Simulation summary

La/Ta co-substituted HfO₂ (monoclinic, P21/c) with cation fractions of 6.25% and 6.25%, respectively (clamped to the polar phase's (001) plane at -2% biaxial strain, in its own lowest orientation, one quasi-random Hf28La2Ta2O64 cell) was studied in DFT-LDA (remark: not checked against measurements), where its film energy relative to the polar orthorhombic phase (Pca2_1) film equals -15.0 meV per formula unit.

gaseous S2Cl2 (name: disulfur dichloride) was studied in binary-encounter-Bethe (BEB) theory on G0W0 levels//ωB97X-D3(BJ) (remark: this method missed its lab check), where its peak electron-impact TICS equals 14.1 Å².

Within r²SCAN ΔSCF on r²SCAN+rVV10 geometries, a C atom (bonded to 3 H and C; one of 2 alike) of intact adsorbed 3-hexyne on bare Cu(111) (coverage 0.67 per nm²) (remark: its lab check passed, but had no case like this) is found to have a C 1s core-level binding energy (CLBE, Fermi-level reference, aligned to one measured peak) of 284.52 eV.

Within rev-vdW-DF2, the reaction H2* → 2 H* on Al/Sc-terminated Al3Sc(111) precovered with 4.3 N(CH3)2 per nm² (1.16 nm² cell) (remark: this method missed its lab check on clean surfaces' barriers; it binds differently on the clean surface) is found to have a difference in gas-referenced transition-state energy between the covered and clean surfaces (covered − clean) of 0.02 eV.

Within rev-vdW-DF2, a single Co adatom on Si(100)-(2×1), with one H on each dimer atom (remark: the same calculation in r2SCAN+rVV10 missed its lab check on barriers; it lies within the top layers, so is no ordinary adatom; the saddle lies beneath the surface) is found to have a hopping barrier along the easiest diffusion direction of 1.012 eV.

Molybdenum incorporated on the gallium sublattice (Mo_Ga) in GaAl₃P₄ [P4̄3m] (an ordered alloy) was studied in DFT (r2SCAN) (remark: the spin is unsure), where its number of singly occupied orbitals in the +1 charge state equals 2, its number of singly occupied orbitals in the -1 charge state equals 0.0 and its local magnetic moment on the Mo atom in charge state +1, within its PAW sphere equals 1.63 μ_B.

Within PBEsol ΔSCF on r²SCAN geometries, Ga on Al's site next to S on N's site in wurtzite AlN [P63mc] (charge -1, atom: Al with 3 N at 1.85 to 1.86 Å and 1 S at 2.21 Å, 2.2 Å from the defect) (remark: such values missed their lab check, which had only other elements) is found to have an Al 2p core-level shift relative to the perfect crystal of -0.20 eV.

Within DFT (r2SCAN), Ta substituting for Cu at the coincidence interface of Al-terminated θ-CuAl2(001) with O-terminated α-quartz SiO2(0001) (most stable site, one solute atom per 1.08 nm², matched at 3:5 surface cells, rotated by 15°, SiO2 strained by 3.5% and -0.4%) (remark: an idealized interface, with no sites tried inside the SiO2; the partner has distorted) is found to have a r_min(Ta–Al) measured from the solute of 2.65 Å, a r_min(Ta–Cu) measured from the solute of 2.77 Å, a r_min(Ta–O) measured from the solute of 3.45 Å and a Ta solute Voronoi volume of 17.9 Å³.

the reaction acac* → CH3C(O)CHC(CH2)O* + H* on Ir(100) (acac: acetylacetonate) was studied in r²SCAN+rVV10//rev-vdW-DF2 (remark: not checked against measurements), where its energy change of the surface reaction, each species adsorbed on its own equals -0.78 eV.

An In atom (neighbours O at 2.09, 2.16, 2.18, 2.18, 2.19 and 2.48 Å; nearest metal Ga at 3.12 Å) in amorphous In-Ga-Zn-O (In:Ga:Zn = 2:3:1) (defect-free, quenched sample 7) was studied in DFT (r2SCAN) (remark: not checked against measurements; a learned potential made the glass), where its initial-state In 1s core-level binding energy shift relative to the In average in the defect-free film equals 0.10 eV.

Within RPBE on rescaled r²SCAN geometries, a free-standing 1.17 nm thick (01-11) film of ditantalum nitride (Ta₂N) [P3̄m1] (15 atomic layers, both faces Ta-terminated and cut 0.18 Å above the next N layer) (remark: not checked against measurements) is found to have a formation energy per atom relative to the parent bulk crystal at 0 K of 0.237 eV/atom and an effective surface energy γ_eff at 0 K (excess energy per nominal area) of 1.63 J/m2.

The reaction O-H* + WF6 → O-WF5* + HF (first ligand exchange) on hydroxylated bixbyite Y₂O₃(111) with 3.1×10¹⁴ cm⁻² bridging OH groups (1.94 nm² cell) was studied in HSE06-D3(BJ)//r²SCAN+rVV10 (remark: r2SCAN+rVV10 missed its lab check on barriers; a higher saddle may lie on the way; a more strongly bound state lies off this path; other bonds change too), where its transition-state energy relative to the adsorbed state equals 1.60 eV.

Within PBEsol on rescaled r²SCAN geometries, Ar trapped at a vacancy of Ti in titanium carbide (TiC) [Fm3̄m] (Ar next to 5 Ti and 9 C, host C displaced off the lattice sites, including the vacancy's formation, Ar taken from Ar gas, removed Ti referred to the pure element) (remark: not checked against measurements) is found to have an E_sol (no ZPE) of 10.72 eV and a ZPE-corrected solution energy (ZPE from r2SCAN) of 10.77 eV.

silicon carbide (SiC) [P6₃mc] (6H polytype, in tension along [0001], other stresses relaxed) was studied in DFT (PBEsol) (remark: not checked against measurements), where its critical engineering strain εc at peak tensile stress equals 15 %.

A Zn atom (bonded to 4 O; 3.50 Å from the defect) at interstitial H (charge -1; as H on metal; nearest metals Zn at 1.6 Å, Zn at 2.0 Å, Zn at 3.2 Å, Ga at 3.2 Å and Zn at 3.5 Å) in amorphous oxide of Ga and Zn in the atomic ratio 1:1 was studied in DFT (r2SCAN) (remark: such values missed their lab check; a learned potential made the glass; usually not the lowest form at this charge), where its C_Q (e²qQ/h) of ⁶⁷Zn equals 29.2 MHz and its ηQ equals 0.69.

The recoil ejection of HfF(OH) from the surface of amorphous HfO2 with 6.7 OH per nm², then modified (added HF: 1.7 per nm²) (kick along the outward normal to the group HfF(OH) as a whole, which has 4 Hf-O bonds to the surface and whose Hf lies 2.06 Å below the highest atom, 1.19 nm² cell at 0 K) was studied in DFT (r2SCAN) (remark: not checked against measurements; a learned potential made the glass), where its ΔE for removal of neutral HfF(OH) to infinity (all atoms frozen) equals 15.92 eV.

Within HSE06 on r²SCAN geometries, a Ga atom (bonded to 4 O; to 5 O without the defect; 2.92 Å from the defect) at interstitial H (charge +1; as a hydroxyl; nearest metals In at 2.5 Å, In at 2.6 Å, In at 2.8 Å, Ga at 2.9 Å and In at 3.0 Å) in amorphous oxide of In and Ga in the atomic ratio 2:1 (remark: such values missed their lab check; a learned potential made the glass; includes a lasting rearrangement of the glass) is found to have a ⁷¹Ga quadrupolar coupling constant C_Q of -18.3 MHz.

Within DFT (PBEsol), the band of the symmetric C-H stretch of CH3 bonded to Al (2 modes per cell) at the reacting site after the step O-SiMe3* + AlMe3 → O-AlMe2* + SiMe4 (earlier: SiMe3(NMe2) binds at O-H and loses NMe2 as HNMe2) on α-cristobalite SiO2(101) with 4.9 single silanols per nm² (1.6 nm² cell) (remark: not checked against measurements; the product may have lower forms; rough, from few k-points) is found to have a per-cell infrared absorption intensity summed over x and y in the surface plane of 46 km/mol.

An ordered monolayer of the carboxylic acid C9H18O2 (R-COOH → RCOO* + ½ H2, R = octyl) on pristine Re(0001) (5.08 molecules per nm², 1 per cell) was studied in optB88-vdW on rev-vdW-DF2 geometries (remark: not checked against measurements), where its SAM formation energy per molecule vs the unfunctionalized surface and gas-phase precursor (negative if exothermic) equals -2.40 eV.

Platinum incorporated on the zinc sublattice (Pt_Zn) in wurtzite zinc oxide [P6₃mc] (charge -1, 1 unpaired electron, Pt relaxed off the site, no free-carrier scattering, 1e20 defects/cm³) was studied in HSE06 (partly with r²SCAN force constants) + T-matrix and Boltzmann transport (remark: the same calculation in r2SCAN missed its lab check on dopants that give free carriers; the defect's scattering is probably a little low; leaves out scattering by the defect's spin or reorientation; the longest shear waves are probably too slow), where its mean phonon-defect scattering rate τ⁻¹ at 0.5 THz from the force-constant perturbation VK alone equals 0.083 ns⁻¹ and its mean phonon-defect scattering rate τ⁻¹ at 1 THz from the force-constant perturbation VK alone equals 1.6 ns⁻¹.

Within LAK with a full core hole on r²SCAN geometries, an O atom (neighbours Ga at 1.82 Å (which has 4 O), In at 2.12 Å (6 O), In at 2.15 Å (6 O)) in amorphous oxide of In and Ga in the atomic ratio 1:2 (defect-free, quenched sample 6, 1 eV broadening, energy scale calibrated to ZnO's measured peak) (remark: not checked against measurements; a learned potential made the glass) is found to have an absolute height of the 1st of 4 peaks in the oxygen K-edge absorption spectrum of 1.05 Mb, a cross section at the 2nd of 4 maxima in the O K-edge NEXAFS of 0.90 Mb, a σ_abs at the 3rd of 4 O K-edge peaks of 0.63 Mb and an O K-edge NEXAFS peak height (absolute cross section, 4th of 4 peaks) of 0.46 Mb.

Within HSE06 on r²SCAN geometries, an O atom (bonded to 1 In and 2 Ga; 3.12 Å from the defect) at an O vacancy (charge 0; the missing O was bonded to 2 Ga; nearest metals Ga at 1.7 Å, Ga at 1.7 Å, Zn at 2.7 Å, Ga at 2.9 Å and Zn at 3.1 Å) in amorphous In-Ga-Zn-O (In:Ga:Zn = 1:4:1) (remark: such values missed their lab check; a learned potential made the glass) is found to have a NQCC C_Q for ¹⁷O of 5.66 MHz.

Within rev-vdW-DF2, a 3-layer stack of α-In2Se3 (fourfold side down) in AbBcA CaAbC BcCaB stacking (sites lettered from the bottom, anions in capitals) (remark: not checked against measurements; rough, as the gap is nearly or fully closed) is found to have a mean on-site electrostatic potential of layer 2 with respect to that of layer 1 (layers labeled from the bottom) of -643.1 mV and a mean on-site electrostatic potential of layer 3 with respect to that of layer 2 (layers labeled from the bottom) of -595.0 mV.

Within r²SCAN on r²SCAN+rVV10 geometries, an I atom (bonded to Ge of the surface) of reacted HI (split into I (on Ge) and H (on Ge)) on clean Ge(100)-p(2×2) surface with asymmetric dimers (coverage 0.78 per nm²) (remark: other products may be lower) is found to have a Bader effective charge of iodine in the ground state of -0.37 e, a Q_Bader of I (final state, incl. core-hole charge) of 0.18 e and an extra electrons in the adsorbate's Bader volumes with the core hole relative to the ground state (overestimate of charge transfer) of 0.46.